DFT results

Sr2Ag6ZnIn (C2/m) was studied in r²SCAN, where its reflectance (450 nm) equals 72 %, its reflectance (550 nm) equals 75 %, its reflectance (633 nm) equals 72 % and its reflectance (650 nm) equals 72 %.
Within r²SCAN, tetragonal PtAu6Zn (I4/mmm, tetragonal) is found to have a reflectance (450 nm) of 52 %, a reflectance (550 nm) of 57 %, a reflectance (633 nm) of 60 % and a reflectance (650 nm) of 61 %.
monoclinic Rh7Pt5 (C2/m, monoclinic) was studied in r²SCAN, where its reflectance (450 nm) equals 77 %, its reflectance (550 nm) equals 80 %, its reflectance (633 nm) equals 81 % and its reflectance (650 nm) equals 82 %.
Within r2SCAN+rVV10, NbNi2Te3 (P21/m) is found to have a reflectance (450 nm) of 45 %, a reflectance (550 nm) of 44 %, a reflectance (633 nm) of 43 % and a reflectance (650 nm) of 44 %.